Computed values

HSE06 predicts that Rb₂SrOsO₆ in Fm3̄m (remark: doubtful) has a hole mass (harmonic mean over directions) of 2.911 m_e.
HSE06 predicts that TiTaMnNi in F4̄3m (remark: doubtful: a missing or small moment may come from starting with too little spin, or none) has a bulk modulus of 215 GPa.
r2SCAN gives H-lanthanum borate (remark: without LO-TO splitting) a highest zone-center phonon of 1258 cm-1.
rSCAN gives hexagonal chromium disilicide (-3% (0001) biaxial strain, out-of-plane dimension fixed) a theoretical smallest direct gap of 0.881 eV. Experimentally, unstrained CrSi2 (P6222) has a smallest direct gap of 0.67 eV (optical absorption).